Simulation summary

- tetragonal Hg5Se2Te3(1 0 0) (I-4m2), 4.5 Å film: PBEsol+D3(BJ) ionization potential 5.13 eV
- trigonal Tl2ZrF6(10-10) (P-3m1), 21.0 Å film: HSE06 ionization potential 8.07 eV
- CuNiO2 (C2/m), (100) surface, 12.1 Å film: HSE06 (remark: doubtful: this k-mesh is coarse for a metal) ionization potential 5.92 eV
- CsAlH2 (Cmcm), (100) surface, 8.9 Å film: HSE06 ionization potential 2.46 eV